First-principles data

At the HSE06 ΔSCF on r2SCAN geometries level, a pair made of a Ta atom occupying a Zr lattice site and a missing O atom (TaZr–VO) in monoclinic ZrO2 (charge +1, on the O site with 4 Zr at 2.15 to 2.27 Å, atom: Ta with 6 O at 1.94 to 2.24 Å, part of the defect) (remark: such values missed their lab check, which had only other elements; the frozen core may make Ta's shifts 10 to 20% too large) shows a core-level Ta 4f binding-energy shift (relative to Ta on Zr's site at charge +1) of -1.21 eV.